At the r2SCAN+rVV10 level, half-Heusler BiLiMg (at 300 K) shows a frequency below which heat is carried (50%) of 32 cm-1 and a frequency below which heat is carried (90%) of 65 cm-1.